{"compound": "VBr2", "space_group": "Fd-3m", "method": "r2SCAN+U+rVV10", "spin polarisation of a current along its best direction [%]": 0.0, "largest altermagnetic splitting [eV]": 0.00, "mean altermagnetic splitting [eV]": 0.000, "lead of the best altermagnetic order over the best other [meV per magnetic atom]": -0.9}